Ba-substituted polar orthorhombic Hf0.5Zr0.5O2 with Ba on 3.12% of cation sites and 1.56% of the O sites vacant to compensate it, Zr16Hf15BaO63 SQS (one configuration), (001) film, in-plane strain +3% biaxial, single domain, long axis labelled 1, polarization axis labelled 3 with its sense taken from the fluorite parent by LDA (remark: not checked against measurements) -> piezoelectric constant d33,f of a clamped film (along its normal) -7.88 pm/V
wurtzite Zn0.67Mg0.33O:Ce with 4.17% cation-site substitution and 4.17% of cation sites vacant for charge compensation, fully relaxed, single Zn28Mg16Ce2O48 SQS by r2SCAN+rVV10 (remark: this method missed its lab check) -> optical permittivity perpendicular to c 3.72, optical permittivity along c 3.82
Mg-substituted polar orthorhombic Hf0.5Zr0.5O2 with Mg on 3.12% of cation sites and 1.56% of the O sites vacant to compensate it, Zr16Hf15MgO63 SQS (one configuration), (001) film strained biaxially by -3%, collective polarization reversal, o-t-o path by LDA (remark: not checked against measurements) -> switching barrier 42.6 meV per formula unit, energy of the reversed state relative to the start, with the dopants left in place 13.6 meV per formula unit, spontaneous polarization (half the charge switched along c) 59.4 μC/cm²
a-InZnO (In:Zn = 1:1), In atom (bonded to 5 O; to 6 O without the defect; 2.29 Å from the defect) at an O vacancy (charge +2; the missing O was bonded to 4 In; nearest metals In at 2.3 Å, In at 2.3 Å, In at 2.3 Å, In at 2.5 Å and In at 3.3 Å) by r²SCAN (remark: not checked against measurements; a learned potential made the glass; the structure isn't a minimum in HSE06; includes a lasting rearrangement of the glass; without the cell's charged background, about 0.2 eV higher per unit of positive charge; with the core hole its sign may differ) -> initial-state In 1s binding-energy shift (relative to its element's mean in the defect-free film) -0.07 eV, initial-state In 1s binding-energy shift (relative to the same atom without the defect) 0.25 eV